* Rb2KEuF6 (space group P21/c): r²SCAN formation energy -3.37 eV/atom
* Ti3Bi (space group P21/m): r²SCAN log moment slope with log volume 2.16, hydrostatic bulk modulus 99.8 GPa
* Nb6Ru2Al (space group C2/m): r²SCAN interband ε2 (0.5 eV) 95, interband ε2 (0.75 eV) 68, interband ε2 (1 eV) 57, interband ε2 (1.25 eV) 50, interband ε2 (1.5 eV) 45, interband ε2 (2 eV) 33
* La4In3Ge (space group Pmm2): r²SCAN mean Bader charge (La) 1.31 e, mean Bader charge (In) -1.23 e, mean Bader charge (Ge) -1.54 e